Simulation summary

[HSE06] orthorhombic iridium tetrafluoride (space group Fdd2), P = 5 GPa: calculated VBM–CBM gap = 1.7 eV
[HSE06] monoclinic ordered Pb3Cd2Se2Te0.5S2.5 (space group Pm): calculated VBM–CBM gap = 0.8 eV